Computed values

Task: estimate the PBEsol result for the (11-20) surface of δ-WN [P-6m2] (4.3 Å film).
Answer: work function Φ 4.5 eV
In experiments on WN (phase not stated), the work function is 5 eV.

Task: estimate the EAM (force field) result for the (110) B2 CoFe surface (7.9 Å thick film).
Answer: specific surface energy 1.8 J/m²

Task: estimate the PBEsol result for substitutional F on the O site in rutile-type O2Si (x_F = 25%) (remark: doubtful).
Answer: net magnetic moment of the simulation cell (spin only) 0.200 Bohr magnetons and maximum local spin moment 0.052 Bohr magnetons

Q: What does PBE give for ordered AgI0.5Br0.5 [P4/nmm]?
A: The unit-cell parameter a is 4.278 Å, the length of lattice vector c is 11.87 Å, the mass density is 6.458 g/cm3, the average nearest-neighbor distance is 2.878 Å and the separation of the closest pair of atoms is 2.805 Å.

Q: What does PBE give for the (11-20) surface of Pb4SnSe5 [R-3m] (6.6 Å film) (remark: doubtful: the gap is so narrow that the bands may be crossed or inverted)?
A: The theoretical Eg is 0.1 eV.

Task: estimate the r2SCAN result for a neutral S vacancy (site 1 of 3) in Cd5S3Se3Zn [P3m1] (48-atom supercell, elemental reference states).
Answer: formation enthalpy 3.0 eV

Task: estimate the PBEsol result for AlC2Fe6In [Fm-3m].
Answer: heat of formation -0.1 eV/atom

Q: What does PBEsol give for N substituting for S in PtS [P42/mmc] (under -1% of biaxial strain in the (001) plane, 1 in 16)?
A: The unit-cell parameter a is 3.439 Å, the length of lattice vector c is 6.047 Å, the average of the 4 shortest interatomic distances from the doping site is 2.109 Å and the volume change per atom is -1.194 %.